Computed values

According to PBE, a neutral Li vacancy in LiCrO2 (space group C2/m) (32-atom cell) has an avg. 1NN radial relaxation around the defect (+ outward, − inward) of 0.066 Å and a maximum host-atom displacement Δr_max of 0.122 Å.
At the PBE level, neutral Ti_Sr in cubic strontium titanate (supercell of 40 atoms) shows an avg. 1NN radial relaxation around the defect (+ outward, − inward) of -0.048 Å and a maximum host-atom displacement Δr_max of 0.048 Å.
At the PBE+D3(BJ) level, neutral v_Pt (next to 3 S and 3 Se) in Sn2Pt2SSe7 (space group P3m1, no. 156) (supercell of 36 atoms) shows an avg. 1NN radial relaxation around the defect (+ outward, − inward) of 0.080 Å and a maximum host-atom displacement Δr_max of 0.261 Å.
At the PBEsol level, a neutral Na vacancy (site 2 of 2) in β-NaS (space group P63/mmc) (under +1% of biaxial strain in the (0001) plane, 32-atom cell) shows an avg. 1NN radial relaxation around the defect (+ outward, − inward) of 0.015 Å and a maximum host-atom displacement Δr_max of 0.123 Å.
According to PBEsol, neutral v_In (6-fold site) in Ni2In3 (space group P-3m1, no. 164) (supercell of 30 atoms) has an avg. 1NN radial relaxation around the defect (+ outward, − inward) of 0.067 Å and a maximum host-atom displacement Δr_max of 0.222 Å.
According to r2SCAN, neutral v_N (site 1 of 3) in Sc4InN5 (space group R-3m, no. 166) (supercell of 30 atoms) has an avg. 1NN radial relaxation around the defect (+ outward, − inward) of 0.097 Å and a maximum host-atom displacement Δr_max of 0.099 Å.
At the PBEsol level, neutral v_Mg in MgAl2 (space group Fd-3m, no. 227) (supercell of 48 atoms) shows an avg. 1NN radial relaxation around the defect (+ outward, − inward) of -0.018 Å and a maximum host-atom displacement Δr_max of 0.073 Å.
According to r2SCAN, a neutral P-on-In antisite (site 5 of 5) in In5P3Sb2 (space group Cm) (30-atom cell) has an avg. 1NN radial relaxation around the defect (+ outward, − inward) of -0.119 Å and a maximum host-atom displacement Δr_max of 0.320 Å.
According to PBE, neutral v_N (site 2 of 2) in Zr2CN (space group P4/mmm, no. 123) (supercell of 48 atoms) has an avg. 1NN radial relaxation around the defect (+ outward, − inward) of 0.070 Å and a maximum host-atom displacement Δr_max of 0.083 Å.
According to r2SCAN, a neutral O vacancy (site 2 of 2) in SnSiO4 (space group C2221) (24-atom cell) has an avg. 1NN radial relaxation around the defect (+ outward, − inward) of -0.157 Å and a maximum host-atom displacement Δr_max of 0.501 Å.
According to PBEsol, neutral v_Hf in Hf6ZrInN8 (space group I4/mmm, no. 139) (supercell of 32 atoms) has an avg. 1NN radial relaxation around the defect (+ outward, − inward) of 0.066 Å and a maximum host-atom displacement Δr_max of 0.083 Å.
According to PBEsol, neutral v_Ru (site 4 of 4) in MoRu7 (space group Cmm2, no. 35) (supercell of 32 atoms) has an avg. 1NN radial relaxation around the defect (+ outward, − inward) of -0.010 Å and a maximum host-atom displacement Δr_max of 0.042 Å.
At the r2SCAN level, neutral v_O in wulfenite (lead molybdate) (space group I4_1/a, no. 88) (supercell of 24 atoms) shows an avg. 1NN radial relaxation around the defect (+ outward, − inward) of 0.174 Å and a maximum host-atom displacement Δr_max of 0.732 Å.
According to PBE+D3(BJ), neutral v_S (site 2 of 3) in Ga4SeS3 (space group P3m1, no. 156) (32-atom simulation cell, -2.4% equibiaxial strain parallel to (0001)) has an avg. 1NN radial relaxation around the defect (+ outward, − inward) of -0.201 Å and a maximum host-atom displacement Δr_max of 0.205 Å.
At the PBEsol level, neutral v_Be (site 1 of 5) in Be5O4S (space group R3m, no. 160) (supercell of 40 atoms) shows an avg. 1NN radial relaxation around the defect (+ outward, − inward) of 0.156 Å and a maximum host-atom displacement Δr_max of 0.191 Å.
At the PBEsol level, neutral Sn_Se in TiSn3S4Se4 (space group C2/m, no. 12) (supercell of 24 atoms) shows an avg. 1NN radial relaxation around the defect (+ outward, − inward) of 0.183 Å and a maximum host-atom displacement Δr_max of 0.479 Å.
At the PBE level, neutral v_Mn in In2Mn2O7 (space group Fd-3m, no. 227) (supercell of 44 atoms) shows an avg. 1NN radial relaxation around the defect (+ outward, − inward) of 0.327 Å and a maximum host-atom displacement Δr_max of 0.570 Å.
At the PBEsol level, neutral Cd_Au in AuCd (space group R-3m, no. 166) (supercell of 32 atoms) shows an avg. 1NN radial relaxation around the defect (+ outward, − inward) of 0.006 Å and a maximum host-atom displacement Δr_max of 0.055 Å.
According to PBE, neutral v_Mg in B1 magnesium oxide (supercell of 54 atoms) has an avg. 1NN radial relaxation around the defect (+ outward, − inward) of 0.116 Å and a maximum host-atom displacement Δr_max of 0.116 Å.
According to PBE, neutral Al_Ga in GaAlP2 (space group R3m, no. 160) (supercell of 28 atoms) has an avg. 1NN radial relaxation around the defect (+ outward, − inward) of -0.005 Å and a maximum host-atom displacement Δr_max of 0.006 Å.
At the PBEsol level, neutral v_Si (site 1 of 2) in GeSi3O8 (space group C2, no. 5) (supercell of 24 atoms) shows an avg. 1NN radial relaxation around the defect (+ outward, − inward) of -0.225 Å and a maximum host-atom displacement Δr_max of 0.531 Å.
At the PBE level, a neutral Se-on-Hg antisite in Cd2HgS2Se (space group P3m1) (under +1.6% of biaxial strain in the (0001) plane (on the ordered crystal's own axes), 24-atom cell) shows an avg. 1NN radial relaxation around the defect (+ outward, − inward) of 0.080 Å and a maximum host-atom displacement Δr_max of 0.146 Å.
According to r2SCAN, neutral v_Zr in ZrTa2C3 (space group Immm, no. 71) (supercell of 30 atoms) has an avg. 1NN radial relaxation around the defect (+ outward, − inward) of 0.031 Å and a maximum host-atom displacement Δr_max of 0.128 Å.
At the PBE level, a neutral As vacancy (site 2 of 2) in Al4PAs2Sb (space group Pm) (32-atom cell) shows an avg. 1NN radial relaxation around the defect (+ outward, − inward) of -0.125 Å and a maximum host-atom displacement Δr_max of 0.871 Å.
According to PBEsol, neutral v_Mg (site 1 of 2) in Mg6LuSc (space group P-6m2, no. 187) (supercell of 24 atoms) has an avg. 1NN radial relaxation around the defect (+ outward, − inward) of -0.009 Å and a maximum host-atom displacement Δr_max of 0.112 Å.
According to PBE, neutral v_B in AlBN2 (space group R3m, no. 160) (supercell of 28 atoms) has an avg. 1NN radial relaxation around the defect (+ outward, − inward) of 0.195 Å and a maximum host-atom displacement Δr_max of 0.496 Å.
According to PBE+D3(BJ), neutral v_Al (site 1 of 4) in Al4Te2SeS (space group P3m1, no. 156) (supercell of 32 atoms) has an avg. 1NN radial relaxation around the defect (+ outward, − inward) of -0.562 Å and a maximum host-atom displacement Δr_max of 0.956 Å.
At the LDA level, neutral v_O (next to 3 Al and 1 Ga) in monoclinic GaAlO3 (space group C2/m, no. 12) (supercell of 30 atoms) shows an avg. 1NN radial relaxation around the defect (+ outward, − inward) of -0.025 Å and a maximum host-atom displacement Δr_max of 0.370 Å.
At the PBE level, neutral W_Mo in WMoGe2Si2 (space group Cm, no. 8) (supercell of 36 atoms) shows an avg. 1NN radial relaxation around the defect (+ outward, − inward) of 0.003 Å and a maximum host-atom displacement Δr_max of 0.006 Å.
At the PBEsol level, a neutral As vacancy in InGaAsBi (space group R3m) (28-atom cell) shows an avg. 1NN radial relaxation around the defect (+ outward, − inward) of -0.555 Å and a maximum host-atom displacement Δr_max of 1.622 Å.
According to PBEsol, a neutral Ge vacancy in Ge3Si3N8 (space group R3) (28-atom cell) has an avg. 1NN radial relaxation around the defect (+ outward, − inward) of 0.002 Å and a maximum host-atom displacement Δr_max of 0.124 Å.
According to PBEsol, neutral v_O (next to 1 Al and 1 Ta) in Al2TaNbN4O2 (space group P1, no. 1) (supercell of 30 atoms) has an avg. 1NN radial relaxation around the defect (+ outward, − inward) of -0.224 Å and a maximum host-atom displacement Δr_max of 0.329 Å.